## α-cristobalite SiO2(101) at a hydroxyl coverage of 4.9 nm⁻² (one OH per silanol Si), reaction In-O-H* + Sn(NMe2)4 → In-O-Sn(NMe2)3* + HNMe2 (next cycle's ligand exchange; following O-H* + InMe3 → O-InMe2* + CH4 and then O-InMe2* + H2O → O-InMe(OH)* + CH4 and then O-InMe(OH)* + H2O → O-In(OH)2* + CH4; the grafted In is bonded to one O and one OH of the surface), 1.63 nm² cell
transition-state theory on RPBE//r2SCAN+rVV10 results
remark: r2SCAN+rVV10 missed its lab check on barriers; a barrierless path may exist; a higher saddle may lie on the way; a lower path may exist; the starting surface has a lower form
log10 of the rate constant (s⁻¹) for reaction from the adsorbed state at 100 °C: 8.9
log10 of the rate constant (s⁻¹) for reaction from the adsorbed state at 200 °C: 9.8
log10 of the rate constant (s⁻¹) for reaction from the adsorbed state at 300 °C: 10.4
log10 of the rate constant (s⁻¹) for reaction from the adsorbed state at 400 °C: 10.8